Calculated properties

* diamond-cubic Ge, platinum at a substitutional site, at the measured lattice, charge +1, spin 1/2, about C3v symmetry, nucleus: Ge with 1 Pt at 2.41 Å and 3 Ge at 2.44 to 2.48 Å, 2.41 Å from the atom with the most spin, mean of 3 alike: r2SCAN on HSE06 geometries (remark: sensitive to the k-mesh; rough, as it's sensitive to the k-mesh; the isotropic part lacks core polarization) ⁷³Ge isotropic HF parameter a -4.52 MHz, anisotropic ⁷³Ge hyperfine coupling constant b (A∥ = a + 2b) -1.38 MHz
* fluorinated (10-10) facet of wurtzite-phase ZnO carrying 11.9 F per square nanometre, ligand transfer F* + Al(CH3)2(OCH3) → OCH3* + AlF(CH3)2, which hands OCH3 to a top Zn atom (originally bonded to 4 F and 1 O), A = 1.34 nm² per surface cell: rev-vdW-DF2//r2SCAN+rVV10 (remark: r2SCAN+rVV10 missed its lab check on barriers; a higher saddle may lie on the way; a lower path may exist; the surface is metastable, as it has a lower form) intrinsic barrier from the adsorbed state 1.64 eV, energy of the TS referenced to the separated reactants -0.44 eV
* SiHI2 adsorbed on Ni/Si-terminated NiSi(111) precovered with 1.9 acac per nm², 1.54 nm² cell, acac: acetylacetonate: r2SCAN+rVV10//rev-vdW-DF2 (remark: the same calculation in rev-vdW-DF2 missed its lab check on clean surfaces; an adsorbed state may be short-lived; the clean surface's cell may differ in width) change in adsorbate binding energy from the clean surface (positive = weakened, negative = strengthened) 0.31 eV
* TaB2 (tantalum boride) (space group P6/mmm), gallium diffusion via vacancies, Ta-site substitutional–vacancy pair, vacancy also on the Ta site: r2SCAN (remark: not checked against measurements; the ideal crystal is unstable in this method) impurity–vacancy binding energy (positive if attractive) 0.46 eV
* diamond cubic Si (space group Fd-3m), bismuth–platinum complex (Bi_Si–Pt_Si), 0 charge state, S = 1/2, symmetry close to Cs: r2SCAN on HSE06 geometries (remark: the ground state is unsure) N↑ − N↓ summed over all Bi atoms 0.13 electrons, N↑ − N↓ summed over all Pt atoms 0.23 electrons, N↑ − N↓ summed over all Si atoms 0.64 electrons
* gaseous AlH2I, name: dihydridoiodoaluminium: binary-encounter-Bethe (BEB) theory on G0W0 levels//ωB97X-D3(BJ) (remark: not checked against measurements) total electron ionization cross section at 12 eV 0.800 Å², total electron ionization cross section at 15 eV 2.70 Å², total electron ionization cross section at 20 eV 5.38 Å², total electron ionization cross section at 30 eV 8.30 Å², total electron ionization cross section at 50 eV 9.68 Å², total electron ionization cross section at 70 eV 9.42 Å²
* tetragonal-phase (P4mm) BaTiO3(001) with LaO-terminated LaNiO3(001) top and bottom contacts shorted together, abrupt interfaces, cubic-phase perovskite LaNiO3 strained to match a single-domain, TiO2-terminated film of 17 cation planes: PBEsol in Quantum ESPRESSO on r2SCAN+rVV10 geometries (remark: not checked against measurements; carriers spilled into the film in r2SCAN+rVV10, so barriers and fields reflect a pinned band edge, not the interface) E_z in the film (+z along the out-of-plane polarization) -2.7 MV/cm
* near-interfacial V_O defect containing 2 added F atoms, m-HfO2(001) on a-SiO2, z = 5.9 Å into m-HfO2, with z = 0 at interface 1: HSE06 (remark: one site in one model; its depth differs with its charge) total spin magnetic moment (q = +2) 0.00 μ_B
* cubic Dy2O3, lanthanum-on-dysprosium substitution, site 8a, first coordination shell 6 × O, average site–O distance 2.28 Å: DD-RSH-CAM (remark: a further charge may be stable) most positive thermodynamically stable charge state 0.00 e, minimum stable charge q_min -1 e
* ScF3(100) at its fivefold site, ligand transfer F* + SiCl2(CH3)2 → Cl* + SiFCl(CH3)2, which hands Cl to a top Sc atom (originally bonded to 5 F), 1.62 nm² cell: ωB97M-V//r2SCAN+rVV10 (remark: r2SCAN+rVV10 missed its lab check on barriers; a more strongly bound state lies off this path) effective barrier including desorption, defined as the largest rise from any state to a later state 0.67 eV
* C (space group Fd-3m), nitrogen–silicon complex (N_C–Si_C), charge 0, spin 1/2, about Cs symmetry, nucleus: Si with 1 N at 1.65 Å and 3 C at 1.73 to 1.74 Å, part of the defect, 2.7 Å from the atom with the most spin: DD-PBE0 on HSE06 geometries spin density integrated over the atom's Voronoi cell 0.004 electrons
* a-GaZnO (Ga:Zn = 1:5), O atom (bonded to 1 Ga and 2 Zn; 3.36 Å from the defect) at an O vacancy with one H 2.4 Å away (charge -1; as H on metal; the missing O was bonded to 4 Zn; the metals nearest to the vacant site are Zn at 1.6 Å, Zn at 1.6 Å, Zn at 1.8 Å, Zn at 2.3 Å and Zn at 3.2 Å): r2SCAN (remark: not checked against measurements; a learned potential made the glass; the structure isn't a minimum in HSE06; it may ionize in a larger cell; metals trap two of the electrons, and in HSE06 such forms are almost never as stable as charge +1; without the cell's charged background, about 0.2 eV higher per unit of positive charge; with the core hole its sign may differ) initial-state contribution to the O 1s binding energy shift from the average over O atoms in the defect-free film -0.35 eV, initial-state ΔBE(O 1s) vs. the same atom without the defect 0.01 eV
* the reactant complex of the gas-phase insertion WH2Cp2 + SiHCl → WH(SiH2Cl)Cp2, singlet: PBE0-D3(BJ)//ωB97X-D3(BJ) (remark: not checked against measurements) enthalpy minus the summed enthalpies of the isolated reactants, all at 298 K -99.8 kJ mol⁻¹
* nitrogen on the oxygen site near the SiO2/Si3N4 interface, at a depth of 0.3 Å in amorphous SiO2 from interface 2, 2-fold coordinated by Si: HSE06 (remark: one site in one model; shallow levels aren't counted) equilibrium charge state for E_F = E_VBM of a-Si3N4 0.00 e, stable charge state at the CBM of amorphous Si3N4 -1 e
* β-Si3N4, osmium-on-silicon substitution, charge +1, spin 1/2, about Cs symmetry, nucleus: N with 2 Si at 1.74 to 1.76 Å and 1 Os at 1.84 Å, 1.84 Å from the atom with the most spin: PBEsol on HSE06 geometries isotropic part of the nitrogen-14 hyperfine tensor -1.05 MHz, dipolar hyperfine coupling T of ¹⁴N (A∥ = A_iso + 2T) 0.47 MHz, ¹⁴N NQCC 1.10 MHz, spin density integrated over the atom's Voronoi cell 0.010 electrons
* a-GaZnO (Ga:Zn = 1:2), O atom (bonded to 1 Ga and 2 Zn; 3.03 Å from the defect) at interstitial H (charge -1; as H on metal; nearest metals Zn at 1.7 Å, Ga at 1.7 Å, Zn at 2.7 Å, Zn at 3.0 Å and Zn at 3.1 Å): HSE06 on r2SCAN geometries (remark: such values missed their lab check; a learned potential made the glass; usually not the lowest form at this charge) ¹⁷O quadrupolar coupling constant C_Q 5.22 MHz